Computed values

a-SiO₂ with a surface OH coverage of 4.1 per nm², tetrakis(dimethylamido)hafnium adsorbed on a full inhibitor layer of 1,2,4-triazole (bound by triazole + OH* → C2H2N3* + H2O; 3.4 per nm²), less one molecule per cell,, A = 1.45 nm² per cell by transition-state theory on rev-vdW-DF2//r2SCAN+rVV10 (remark: not checked against measurements; one patch of a glass that a learned potential made; the slab has a lower form; with estimated vibrations) => log10 k_des (k_des in s⁻¹) for desorption of the intact molecule at 150 °C 12.1